Calculated properties

Y2Pt2In (P4/mbm)
functional: the Boltzmann equation for a metal (on r2SCAN's electron-phonon coupling, with PBEsol's spin-orbit correction)
mean free path of electrons at 300 K in r2SCAN, with any correction for spin-orbit coupling: 4.3 nm
phonon-limited resistivity at 300 K in r2SCAN, with any correction for spin-orbit coupling: 49.41 μΩ cm
resistivity at 300 K of a square wire 8 nm wide in r2SCAN, with any correction for spin-orbit coupling: 45.2 μΩ cm
Drude lifetime of the electrons at 300 K in r2SCAN, with any correction for spin-orbit coupling: 6.9 fs
ratio of the highest to the lowest resistivity by direction: 1.45
phonon-limited resistivity at 300 K along the best direction: 39.13 μΩ cm